restructured clean m-ZrO₂(001) after adsorption of 0.9 HCl molecules per nm², 1.07 nm² cell by r²SCAN+rVV10 (remark: from a provisional projection) => initial mean ICOHP of intact Zr–O backbonds, surface Zr later bonded to 1 added Cl -4.78 eV, avg. ICOHP (Zr–O back bonds, intact), after modification, surface Zr bound to 1 added Cl -4.35 eV
bare TiO₂-terminated tetragonal SrTiO₃(001) after adsorption of 5.0 HF per nm², 1.21 nm² cell by r²SCAN+rVV10 (remark: a rebuilt layer, which a real surface needn't reach; from a provisional projection) => initial mean ICOHP of intact Sr–O backbonds, surface Sr later bonded to 1 added F -0.58 eV, avg. ICOHP (Sr–O back bonds, intact), after modification, surface Sr bound to 1 added F -0.55 eV
La₂O₃(0001) (hexagonal), starting from the bare surface, with 0.8 O per square nanometre exchanged for 2 F apiece, 1.20 nm² cell by r²SCAN+rVV10 (remark: from a provisional projection) => initial mean ICOHP of intact La–O backbonds, surface La later bonded to 1 added F -3.12 eV, avg. ICOHP (La–O back bonds, intact), after modification, surface La bound to 1 added F -3.18 eV
previously adsorbate-free (110) face of rutile-structure SnO₂ loaded with 7.0 HBr per square nanometer, 1.29 nm² cell by r²SCAN+rVV10 (remark: a rebuilt layer, which a real surface needn't reach; from a provisional projection; sensitive to the slab's thickness) => initial mean ICOHP of intact Sn–O backbonds, surface Sn later bonded to 1 added Br -4.54 eV, avg. ICOHP (Sn–O back bonds, intact), after modification, surface Sn bound to 1 added Br -4.66 eV